Calculated properties

formula & space group & case & theory & calculated bandgap [eV] \\
\hline
LuAg16Ga7Al8S32 & I-4 & - & r²SCANh & 2.75 \\
Bi12CoTa3O28 & P1 & - & HSE06 & 1.37 \\
LaSnSbO6 & P312 & - & HSE06 & 5.04 \\
OsAsSe & P21/c & start: r²SCAN & GW (G₀W₀@r²SCAN) & 1.32 \\